DFT results

compound  space group  case  method  remark  result
amorphous InGaZnO<sub>4</sub> generated with a cooling rate of 270 K/ps  -  O atom (of those within 4 Å) whose 1s level changes most at an O vacancy holding two H (charge 0)  LAK ΔSCF on r²SCAN geometries  not checked against measurements; a learned potential made the glass; some sites include a lasting rearrangement of the glass  ΔE<sub>B</sub>(O 1s) relative to the O average in the defect-free film (mean of 8 sites) 0.18 eV; O 1s core-level binding energy shift relative to the O average in the defect-free film (minimum over 8 sites) -0.79 eV; E<sub>b</sub>(O 1s, highest of 8 sites) − E<sub>b</sub>(O 1s, defect-free film mean) 0.64 eV; 1σ spread of the O 1s core-level binding-energy shift over 8 sites 0.48 eV
a-SiO<sub>2</sub> (4.1 OH/nm²)  -  O atom (in a molecule with no bond to the surface; bonded to H and C; donating an H bond to O) of intact adsorbed CF3COOH, adsorbate coverage of 0.69 per nm²  PBEsol ΔSCF on r²SCAN+rVV10 geometries  not checked against measurements; one small patch, and a learned potential made the glass; the surface is metastable, as it has a lower form  XPS chemical shift of O 1s vs. O bonded to H and C in the free CF<sub>3</sub>COOH molecule -1.32 eV
bare Cu(111)  -  O atom (bonded to H and C, and to Cu of the surface) of intact adsorbed iPrOH, coverage 1.14 per nm²  RPBE ΔSCF on r²SCAN+rVV10 geometries  not checked against measurements  core-level O 1s binding-energy shift (relative to O bonded to H and C in gaseous iPrOH, after adding the adsorbate-free surface's work function) -1.15 eV
HfO<sub>2</sub> on Si(001) with an interfacial SiO<sub>2</sub> layer  -  O atom (bonded to 2 Si at 1.62 Å with an angle of 147°; 3.3 Å from the defect's centre; 2.5 Å into the amorphous SiO2 from the Si/SiO2 interface at the channel's upper face) at a Si dangling bond (backed by two Si and one O) with added OH (charge 0; 0.2 Å into the amorphous SiO2 from the Si/SiO2 interface at the channel's upper face) in a stack  PBEsol ΔSCF on HSE06 geometries  atoms' shifts narrowly missed their lab check; one small model of the interface  change in the same atom's O 1s binding energy on introducing the defect 0.15 eV; initial-state term of ΔE<sub>B</sub>(O 1s) relative to the same atom in the defect-free model 0.20 eV; contribution of final-state screening to the oxygen 1s XPS shift compared with the same atom without the defect -0.05 eV
wurtzite ZnO  P63mc  Ga on Zn's site next to N on O's site, charge 0, atom: O with 1 Ga at 1.90 Å and 3 Zn at 2.00 to 2.03 Å, 1.9 Å from the defect  HSE06 ΔSCF on r²SCAN geometries  such values missed their lab check  E<sub>B</sub>(O 1s) − E<sub>B</sub>(O 1s, perfect crystal) 0.48 eV
Si(110) with an overlayer of SiO<sub>2</sub>  -  O atom (bonded to 2 Si at 1.62 to 1.67 Å with an angle of 128°; 5.7 Å from the defect's centre; 1.0 Å into the amorphous SiO2 from the interface) at interstitial H (charge -1; 4.5 Å into the Si from the interface) in a stack  r²SCAN ΔSCF on HSE06 geometries  atoms' shifts narrowly missed their lab check; one small model of the interface  change in the same atom's O 1s binding energy on introducing the defect -0.30 eV
amorphous phase of In-Ga-Zn-O with 2:1:1 cation stoichiometry  -  hydroxyl's O at interstitial H (charge +1)  r²SCAN ΔSCF  a learned potential made the glass; without the cell's charged background, about 0.2 eV higher per unit of positive charge; some sites aren't minima in HSE06; some sites include a lasting rearrangement of the glass  ΔE<sub>B</sub>(O 1s) relative to the O average in the defect-free film (mean of 27 sites) 1.62 eV; O 1s core-level binding energy shift relative to the O average in the defect-free film (minimum over 27 sites) 0.95 eV; E<sub>b</sub>(O 1s, highest of 27 sites) − E<sub>b</sub>(O 1s, defect-free film mean) 2.35 eV; O 1s core-level binding energy shift relative to the O average in the defect-free film, averaged over the 6 sites bonded to 2 In and 1 Zn 1.53 eV; mean shift in O 1s core-electron binding energy (ΔCEBE) across the 7 sites whose first coordination shell is 3 In, measured from the O average in the defect-free film 1.83 eV; O 1s BE shift vs. the defect-free film's O mean (average of the 4 sites with 1 In, 1 Ga, and 1 Zn nearest neighbors) 1.49 eV
indium zinc oxide (amorphous, 1 In per 3 Zn)  -  O atom (neighbours Zn at 1.92 Å (which has 4 O), In at 2.23 Å (6 O), In at 2.24 Å (5 O), In at 2.38 Å (6 O)), non-defective cell, melt-quench realization 2  HSE06 ΔSCF on r²SCAN geometries  not checked against measurements; a learned potential made the glass  O 1s chemical shift in binding energy, referenced to the average of all O sites in the defect-free film -0.06 eV
amorphous Al<sub>2</sub>O<sub>3</sub>/amorphous In<sub>3</sub>GaZn<sub>2</sub>O<sub>8</sub> heterostructure  -  O atom (bonded to 3 Al at 1.73 to 1.89 Å; 2.9 Å from the defect's centre; 3.2 Å into the amorphous Al2O3 from the interface) at an O vacancy with added N (charge -1; 5.3 Å into the amorphous Al2O3 from the interface) in a stack  PBEsol ΔSCF on HSE06 geometries  atoms' shifts narrowly missed their lab check; one small model of the interface  change in the same atom's O 1s binding energy on introducing the defect -0.43 eV; initial-state term of ΔE<sub>B</sub>(O 1s) relative to the same atom in the defect-free model -0.43 eV; contribution of final-state screening to the oxygen 1s XPS shift compared with the same atom without the defect 0.00 eV
(0001) GaN capped with Al<sub>2</sub>O<sub>3</sub>  -  O atom (bonded to 2 Al at 1.71 to 1.73 Å with an angle of 140°; 1.5 Å into the amorphous Al2O3 from the interface at the N face (000-1) of GaN) in a stack  PBEsol ΔSCF on HSE06 geometries  atoms' shifts narrowly missed their lab check; one small model of the interface; the glass has partly ordered  O 1s BE shift (reference: mean peak position inside the amorphous Al<sub>2</sub>O<sub>3</sub> film) -1.45 eV; initial-state contribution to the O 1s core-level shift relative to the mean line inside the amorphous Al<sub>2</sub>O<sub>3</sub> -1.04 eV; final-state contribution to the O 1s core-level shift relative to the mean line inside the amorphous Al<sub>2</sub>O<sub>3</sub> -0.41 eV
c-In<sub>2</sub>O<sub>3</sub>  -  Hf at the In position, charge +1, on the In site with 6 O at 2.13 to 2.23 Å, atom: O with 1 Hf at 2.08 Å and 3 In at 2.19 to 2.30 Å, 2.1 Å from the defect  r²SCAN ΔSCF  such values missed their lab check  E<sub>B</sub>(O 1s) − E<sub>B</sub>(O 1s, perfect crystal) 0.62 eV; initial-state term of ΔE<sub>B</sub>(O 1s) (defective minus perfect crystal) 0.52 eV; core-hole screening component of the oxygen 1s XPS chemical shift vs. the defect-free crystal 0.10 eV
amorphous In-Ga oxide (In:Ga = 1:5)  -  O atom (neighbours Ga at 1.85 Å (which has 4 O), Ga at 1.86 Å (4 O), In at 2.16 Å (5 O)), defect-free, quenched sample 2  HSE06 ΔSCF on r²SCAN geometries  not checked against measurements; a learned potential made the glass  O 1s chemical shift in binding energy, referenced to the average of all O sites in the defect-free film 0.07 eV
amorphous In-Ga-Zn oxide (In:Ga:Zn = 1:3:6)  -  O atom (neighbours Zn at 1.93 Å (which has 4 O), Zn at 1.95 Å (4 O), Zn at 2.01 Å (5 O), In at 2.45 Å (4 O); 3.71 Å from the defect) at an O vacancy holding one H (charge -1; as H on metal; the missing O was bonded to 1 In, 1 Ga and 2 Zn; nearest metals Ga at 1.9 Å, Zn at 2.0 Å, Zn at 2.3 Å, In at 2.9 Å and Zn at 3.5 Å)  r²SCAN ΔSCF  not checked against measurements; a learned potential made the glass; it may ionize in a larger cell; metals trap two of the electrons, and in HSE06 such forms are almost never as stable as charge +1; without the cell's charged background, about 0.2 eV higher per unit of positive charge  O 1s chemical shift in binding energy, referenced to the average of all O sites in the defect-free film -1.02 eV
overlayer of Al<sub>2</sub>O<sub>3</sub> on (001)-oriented In<sub>0.5</sub>Ga<sub>0.5</sub>As terminated by arsenic atoms  -  O atom (bonded to 4 Al at 1.81 to 2.01 Å; 5.8 Å into the amorphous Al2O3 from the interface) in a stack  PBEsol ΔSCF on HSE06 geometries  atoms' shifts narrowly missed their lab check; one small model of the interface; the alloy is an ordered stand-in  O 1s BE shift (reference: mean peak position inside the amorphous Al<sub>2</sub>O<sub>3</sub> film) 0.60 eV; initial-state contribution to the O 1s core-level shift relative to the mean line inside the amorphous Al<sub>2</sub>O<sub>3</sub> 0.61 eV; final-state contribution to the O 1s core-level shift relative to the mean line inside the amorphous Al<sub>2</sub>O<sub>3</sub> -0.01 eV
amorphous phase of In-Ga-Zn-O with 1:4:1 cation stoichiometry  -  O atom (neighbours Ga at 1.93 Å (which has 4 O), Zn at 1.97 Å (4 O), In at 2.24 Å (5 O), In at 2.25 Å (4 O); 2.79 Å from the defect) at an O vacancy (charge 0; the missing O was bonded to 1 In and 2 Ga; nearest metals In at 1.1 Å, Ga at 1.5 Å, Ga at 3.2 Å, Ga at 3.3 Å and Ga at 3.4 Å)  r²SCAN ΔSCF  not checked against measurements; a learned potential made the glass; includes a lasting rearrangement of the glass  O 1s chemical shift in binding energy, referenced to the average of all O sites in the defect-free film 0.19 eV